First-principles data

SevenNet-l3i5 (machine-learned potential) run on (112̄0) AuC₂SiV₄ surface (P6̄m2), 4.4 Å thick film finished: surface energy per unit area = 2.47 J m⁻²
HSE run on (100) Pd₁₃Sn₂ surface (P1̄), 9.0 Å thick film (remark: doubtful: it includes the strain energy of another functional's geometry) finished: surface energy per unit area = 1.45 J m⁻²
BEEF-vdW run on (001) MgPdY surface (Pnma), 17.1 Å thick film (remark: doubtful: it includes the strain energy of another functional's geometry) finished: surface energy per unit area = 1.21 J m⁻²
LDA run on (101̄0) B₆Nb₂Sc surface (P6/mmm), 4.6 Å thick film (remark: doubtful: it includes the strain energy of another functional's geometry) finished: surface energy per unit area = 4.37 J m⁻²
PET-OMat-S (machine-learned potential) run on YScMn2CSi2 (Cm), (010) surface, 5.5 Å film finished: surface energy per unit area = 1.95 J m⁻²
r2SCAN+SOC run on (110) L21 AlTiZr₂ surface, 4.8 Å thick film finished: surface energy per unit area = 1.66 J m⁻²
HSE run on (110) CdCu₂S₂SiTe₂ surface (Fmm2), 14.4 Å thick film finished: surface energy per unit area = 0.35 J m⁻²
HSE run on (112̄0) As₄Hf₃Ti surface (P3m1), 9.3 Å thick film (remark: doubtful: it includes the strain energy of another functional's geometry) finished: surface energy per unit area = 1.56 J m⁻²